Computed values

orthorhombic uranium platinum germanide U₃Pt₄Ge₄ in No. 71 by DFT-r2SCAN -> ΔE_f -0.75 eV/atom
tetragonal Y₂ZnO₂Cl₄ in No. 115 by r2SCAN+rVV10 -> ΔE_f -2.79 eV/atom
antiperovskite Ni₃InN by DFT-r2SCAN -> ΔE_f -0.14 eV/atom
tetragonal cesium chromium sulfide Cs₄CrS₄ in No. 114 by DFT-PBE -> ΔE_f -1.01 eV/atom
Li4HfO4 in Cmcm by DFT-HSE06 -> ΔE_f -2.50 eV/atom
tetragonal MgAl₂S₄ (magnesium thioaluminate) in No. 82 by DFT-HSE06 -> ΔE_f -1.34 eV/atom
AcPtAl in P4/nmm by DFT-r2SCAN -> ΔE_f -1.03 eV/atom
rhombohedral cobalt chromium oxide CoCrO₃ in No. 148 by DFT-PBE -> ΔE_f -1.49 eV/atom
trigonal lithium yttrium manganese telluride Li₂Y₃Mn₂Te₈ in No. 164 by DFT-PBE -> ΔE_f -0.93 eV/atom
orthorhombic manganese germanium nitride by DFT-PBEsol -> ΔE_f -0.16 eV/atom
monoclinic LiH₆AsO₆ in No. 4 by r2SCAN+rVV10 -> ΔE_f -1.30 eV/atom
hexagonal strontium yttrium gold silicide SrYAu₂Si₂ in No. 187 by DFT-r2SCAN -> ΔE_f -0.80 eV/atom
cubic BaSnF₆ (barium hexafluorostannate) in No. 225 by DFT-PBE -> ΔE_f -3.07 eV/atom
orthorhombic actinium cadmium indium oxide AcCdInO₄ in No. 62 by DFT-r2SCAN -> ΔE_f -2.22 eV/atom
In2GaAlN4 in I-4 by r2SCANh -> ΔE_f -0.60 eV/atom
trigonal lutetium silver selenide LuAgSe₂ in No. 164 by DFT-r2SCAN -> ΔE_f -1.35 eV/atom
Ta5NiGa3 in P63/mcm by r2SCAN+rVV10 -> ΔE_f -0.28 eV/atom
rhombohedral yttrium scandium oxide Y₃ScO₆ in No. 148 by r2SCANh -> ΔE_f -3.90 eV/atom
monoclinic lanthanum lutetium bismuth oxide LaLu₂BiO₆ in No. 11 by DFT-r2SCAN -> ΔE_f -3.15 eV/atom
tetragonal cesium silver fluoride Cs₂AgF₆ in No. 139, no spin by r2SCAN+rVV10 -> ΔE_f -2.04 eV/atom
cubic Pt-Zr-In compound Pt₂ZrIn in No. 225 by DFT-PBE -> ΔE_f -0.81 eV/atom
Li9SbAs2 in R-3m by DFT-HSE06 -> ΔE_f -0.68 eV/atom
tetragonal calcium cobalt phosphide CaCo₄P₃ in No. 123 by DFT-r2SCAN -> ΔE_f -0.69 eV/atom
triclinic manganese chloride Mn₇Cl₁₂ in No. 1 by DFT-r2SCAN -> ΔE_f -1.38 eV/atom